Computed values

With DFT (r2SCAN), we obtain for I1 Mg1 N1 Sr1 [P6$_3$mc] a hole mass (harmonic mean over directions) of 0.547 m_e.